InGaZnO4 in the amorphous phase, O atom (bonded to 1 In, 1 Ga and 1 Zn; 3.10 Å from the defect) at an O vacancy (charge 0; the missing O was bonded to 2 Ga and 1 Zn; nearest metals Ga at 1.3 Å, Zn at 1.9 Å, Ga at 2.5 Å, Ga at 3.1 Å and Zn at 3.4 Å); r2SCAN (remark: such values missed their lab check; a learned potential made the glass); C_Q (e²qQ/h) of ¹⁷O 4.25 MHz; electric-field-gradient (EFG) asymmetry η 0.45